Computed values

With PBE0-D4//rev-vdW-DF2, we obtain for solid Re(C5H4NO)(CO)4 (C5H4NO has SMILES [O-]C=C1C=CC=N1) (molecular crystal, space group P21/c, 4 formula units per primitive cell) (remark: the same calculation in rev-vdW-DF2 missed its lab check on differences between like compounds; a free molecule wasn't fully relaxed) a static-lattice sublimation energy of 95.9 kJ mol⁻¹, a ΔH_sub(298 K) of 90.9 kJ mol⁻¹ and a D4 vdW part of the vibrationless sublimation energy of 104.9 kJ mol⁻¹.
Calculations on an O atom (bonded to 2 Si at 1.61 Å with an angle of 134°; 2.6 Å from the defect's centre; 1.3 Å into the amorphous SiO2 from the Si/SiO2 interface at the channel's upper face) at interstitial O (charge 0; 0.8 Å into the Si from the Si/SiO2 interface at the channel's upper face) in a stack of HfO2/SiO2 on Si(001) with r2SCAN ΔSCF on HSE06 geometries (remark: atoms' shifts narrowly missed their lab check; one small model of the interface) yield a ΔE_B(O 1s) relative to the average inside the defect-free amorphous SiO₂ on the upper channel surface of -0.36 eV.
With harmonic transition-state theory on optB88-vdW//rev-vdW-DF2, we obtain for the bond-breaking step HCOOH* → COOH* + hydrogen adatom on molybdenum (110) with a preadsorbed C₆H₆ density of 1.7 nm⁻² (1.75 nm² cell) (remark: the same calculation in rev-vdW-DF2 missed its lab check on clean surfaces' barriers; the barrier may be too high, as the path starts above the reactants' lowest state; any barrier to entering the layer is left out) a log10 of the reactive uptake coefficient at 300 °C, excluding site blocking by the layer of 0.0.
With HSE06 hybrid DFT, we obtain for the Li_Zn-Li_Zn associate in IGZO in P2/m, No. 10 (Ga and Zn ordered in rows, charge -1, spin 1/2, about Cs symmetry, nucleus: O with 2 Ga at 1.86 to 2.12 Å and 2 Zn at 2.03 Å, 2.67 Å from the atom with the most spin) an isotropic hyperfine parameter a for ¹⁷O of -5.46 MHz, a ¹⁷O anisotropic hfi parameter (A∥ − a)/2 of -7.73 MHz, a ¹⁷O quadrupole coupling constant of -2.74 MHz, a quadrupole asymmetry parameter of 0.20, a local spin population from Voronoi analysis of 0.040 electrons and a s contribution to the site's PAW-sphere spin magnetisation of 0.001 electrons.
Calculations on the elementary step cyclo[C(CH₃)(SiI)CHCHCHCH]* → cyclo[C(CH₃)(Si)CHCHCHCH]* + I* on ZrSi₂(021) with Si termination (lattice setting c < a < b) with RPBE//rev-vdW-DF2 (remark: not checked against measurements) yield an energy of reaction with all species adsorbed separately of -1.28 eV.
With PBEsol on HSE06 geometries, we obtain for the Si_Al-Li_Al associate in wurtzite aluminum nitride in P6₃mc, No. 186 (charge 0, spin 1/2, about C1 symmetry) a summed spin population Σρ(Al) of 0.02 electrons, a summed spin population Σρ(Li) of 0.02 electrons, a summed spin population Σρ(N) of 0.96 electrons and a summed spin population Σρ(Si) of 0.00 electrons.
With ωB97M-V/C-PCM//B3LYP-D4, we obtain for the aqueous oxidation of the Si-H bond of Si(OH)3-H by peracetic acid with HF (3 further explicit waters, etchant at 1 mol/L, its parts already together, multistep oxidation) (remark: this method missed its lab check) a ΔG_RC relative to isolated reactants (T = 25 °C) of 19.0 kJ mol⁻¹, a ΔG(separated reactants → TS1) for Si-O formation with 2 H transfers at 25 °C of 68.5 kJ mol⁻¹, a free energy of the adduct intermediate relative to the isolated reactants at 25 °C of 63.1 kJ mol⁻¹, a Gibbs free energy of TS2 (H–O bond formation, Si–H and O–O bond cleavage) relative to the separated reactants at 25 °C of 108.2 kJ mol⁻¹ and a ΔG_PC relative to isolated reactants (T = 25 °C) of -462.5 kJ mol⁻¹.
Calculations on the O_F-La_Ca associate in fluorite calcium fluoride (in its lowest form at each charge) with HSE06 hybrid DFT (remark: not checked against measurements) yield a relaxation volume (charge state +1, electron reservoir at the VBM) of 12.1 Å^3 and an Ω_rel for q = +1 with E_F at the conduction-band minimum of 24.3 Å^3.
With HSE06 on r2SCAN geometries, we obtain for interstitial H at the threading screw (c-type) dislocation in ZnO in P63mc (Burgers vector [0001], line along [0001], lowest core structure found, one defect per 10.4 Å of line) (remark: not checked against measurements) a thermodynamically stable defect charge state at the core, midgap Fermi level of 1 e and a most stable charge state in the bulk with the Fermi level at mid-gap of 1 e.
With ωB97M-V//ωB97X-D3(BJ), we obtain for the gas-phase protolysis Rh(NH2)2F4 + NH3 → Rh(NH2)3F3 + HF (remark: this method missed its lab check on activation energies) an enthalpic barrier on the quartet potential energy surface at 298 K with respect to infinitely separated reactants of 23.7 kJ mol⁻¹.
Calculations on a C atom (in C4F5; bonded to 2 F and C; C-F 1.30 to 1.31 Å, C-C 1.34 Å) of reacted hexafluorobutadiene (split into C4F5 (on Si) and F (on Si)) on F/Si(100)-(2×1) (1 ML, one F per dimer atom) (coverage 0.85 per nm²) with r2SCAN+rVV10 (remark: other products may be lower) yield a height h above the top non-H atom of the adsorbate-free slab of 1.1 Å.
With DFT-LDA, we obtain for Lu-substituted wurtzite GaN (33.3% cation-site substitution) ((0001) film at +3% biaxial strain, one quasi-random Ga32Lu16N48 cell, uniform polarization reversal through the layered hexagonal structure) (remark: the same calculation in r2SCAN+rVV10 missed its lab check; real films switch at far lower fields) a forward intrinsic coercive field (maximum-slope estimate from the switching path) of 18.8 MV/cm and an intrinsic coercive field for backward switching, from the steepest slope of the energy path of 18.7 MV/cm.
With HSE06 hybrid DFT, we obtain for the Hᵢ-O_P associate in zinc-blende indium phosphide in F4̄3m, No. 216 (charge +1, spin 1/2, about C3v symmetry, nucleus: In with 4 P at 2.55 to 2.56 Å, 6.19 Å from the atom with the most spin, mean of 3 alike) (remark: this charge is never the stable one) a local spin population from Voronoi analysis of 0.015 electrons, a s contribution to the site's PAW-sphere spin magnetisation of 0.004 electrons, a local p-channel spin population (PAW-sphere projection) of 0.009 electrons and an integrated d spin density inside the atomic PAW sphere of 0.004 electrons.
Calculations on an In atom (bonded to 6 O at 2.10 to 2.51 Å) in a-In-Zn-O (cation ratio In:Zn = 1:3) (defect-free, quenched sample 6) with HSE06 on r2SCAN geometries (remark: such values missed their lab check, which had only other elements; a learned potential made the glass) yield a QCC C_Q for In-115 of 245 MHz.
Calculations on gaseous CrO2(OEt)2 (name: diethoxodioxochromium) with G0W0@ωB97X-D3(BJ)//ωB97X-D3(BJ) (remark: not checked against measurements) yield an E_B of occupied level 1 (numbered from the HOMO, degenerate levels grouped) of 10.6 eV, an E_B of occupied level 2 (numbered from the HOMO, degenerate levels grouped) of 11.3 eV, an E_B of occupied level 3 (numbered from the HOMO, degenerate levels grouped) of 11.6 eV, an E_B of occupied level 4 (numbered from the HOMO, degenerate levels grouped) of 11.7 eV, an E_B of occupied level 5 (numbered from the HOMO, degenerate levels grouped) of 13.3 eV and an E_B of occupied level 6 (numbered from the HOMO, degenerate levels grouped) of 13.6 eV.
With GGA-PBEsol, we obtain for an unsupported 0.69-nm-thick nanosheet with (100) faces, made of nickel in Fm3̄m, No. 225 (4 atomic layers) a Fermi-level DOS per atom of 1.79 states/(eV atom).